DFT-PBEsol predicts that ErTaSi (space group P4/nmm) has a shear modulus μ of 38 GPa and a Young's modulus of elasticity of 104 GPa.

DFT-r2SCAN predicts that Ca9Ge3O2 (space group P-3m1) has a shear modulus μ of 45 GPa and a Young's modulus of elasticity of 105 GPa.

r²SCAN+rVV10 predicts that lead(II) zirconate (PbZrO3) (space group R-3) has a shear modulus μ of 28 GPa and a Young's modulus of elasticity of 72 GPa.

r²SCAN+rVV10 predicts that Bi3LuPr2 (space group P-3m1) has a shear modulus μ of 35 GPa and a Young's modulus of elasticity of 87 GPa.

r²SCAN+U predicts that AgFe(SeO3)2 (space group Pna21) has a shear modulus μ of 24 GPa and a Young's modulus of elasticity of 63 GPa.

r²SCAN+rVV10 gives TaTeS (space group P3m1) a shear modulus μ of 28 GPa and a Young's modulus of elasticity of 68 GPa.

DFT-r2SCAN gives Pd2Al5 (space group P63/mmc) a shear modulus μ of 48 GPa and a Young's modulus of elasticity of 126 GPa.

r²SCAN+U predicts that Zn2Fe(PO4)2 (space group P-3) has a shear modulus μ of 30 GPa and a Young's modulus of elasticity of 82 GPa.

r²SCAN+rVV10 predicts that SnSe5 (space group C2/m) has a shear modulus μ of 18 GPa and a Young's modulus of elasticity of 46 GPa.

DFT-r2SCAN gives InPd5Y12 (space group Immm) a shear modulus μ of 27 GPa and a Young's modulus of elasticity of 70 GPa.

r²SCAN+rVV10 gives GaZnAgS3 (space group Cm) a shear modulus μ of 25 GPa and a Young's modulus of elasticity of 68 GPa.

DFT-r2SCAN gives Zn2NiTi (space group Fm-3m) a shear modulus μ of 48 GPa and a Young's modulus of elasticity of 129 GPa.

DFT-r2SCAN predicts that Ti2CSb (space group P63/mmc) has a shear modulus μ of 54 GPa and a Young's modulus of elasticity of 143 GPa.

DFT-r2SCAN gives UReB3 (space group P63/mmc) a shear modulus μ of 195 GPa and a Young's modulus of elasticity of 465 GPa.

r²SCAN+rVV10 gives ordered Mg0.25Cd0.25Zn0.5S (space group Pc) a shear modulus μ of 25 GPa and a Young's modulus of elasticity of 66 GPa.

DFT-r2SCAN gives Zr3N (space group R-3c) a shear modulus μ of 69 GPa and a Young's modulus of elasticity of 179 GPa.

r²SCAN+U predicts that MgMo2O10P2 (space group P1) has a shear modulus μ of 47 GPa and a Young's modulus of elasticity of 120 GPa.

DFT-r2SCAN predicts that Tb4PtGa12 (space group Im-3m) has a shear modulus μ of 62 GPa and a Young's modulus of elasticity of 152 GPa.

r²SCAN+rVV10 gives Zn3Sc3N (space group Fd-3m) a shear modulus μ of 87 GPa and a Young's modulus of elasticity of 208 GPa.

r²SCAN+rVV10 gives CdCu2GeTe2S2 (space group Fmm2) a shear modulus μ of 24 GPa and a Young's modulus of elasticity of 64 GPa.

DFT-r2SCAN predicts that Al4NiSr (space group Cmcm) has a shear modulus μ of 56 GPa and a Young's modulus of elasticity of 133 GPa.

DFT-r2SCAN gives Bi2CuY6 (space group P-62m) (NM calculation) a shear modulus μ of 32.3 GPa and a Young's modulus of elasticity of 81.8 GPa.

r²SCAN+rVV10 gives Y4Zr3O12 (space group P-1) a shear modulus μ of 81 GPa and a Young's modulus of elasticity of 211 GPa.

DFT-r2SCAN predicts that InCa2PN4 (space group I-4) has a shear modulus μ of 33 GPa and a Young's modulus of elasticity of 89 GPa.

DFT-r2SCAN gives Zn2RhCa (space group Pnma) a shear modulus μ of 24 GPa and a Young's modulus of elasticity of 63 GPa.

r²SCAN+rVV10 predicts that HgAsP (space group R3m) has a shear modulus μ of 15 GPa and a Young's modulus of elasticity of 39 GPa.

DFT-r2SCAN gives CaCu4Al8 (space group I4/mmm) a shear modulus μ of 75 GPa and a Young's modulus of elasticity of 182 GPa.

r²SCAN+U predicts that VCr2Li3O6 (space group C2/m) has a shear modulus μ of 85 GPa and a Young's modulus of elasticity of 211 GPa.

r²SCAN+rVV10 predicts that AlRuNd4 (space group F-43m) has a shear modulus μ of 27 GPa and a Young's modulus of elasticity of 70 GPa.

DFT-r2SCAN gives Ga4Sr (space group I4/mmm) a shear modulus μ of 32 GPa and a Young's modulus of elasticity of 81 GPa.

r²SCAN+rVV10 gives CaCd3Se4 (space group P-43m) a shear modulus μ of 9 GPa and a Young's modulus of elasticity of 26 GPa.

DFT-r2SCAN predicts that copper(I) tetracyanoborate (CuBC4N4) (space group P-43m) has a shear modulus μ of 7 GPa and a Young's modulus of elasticity of 21 GPa.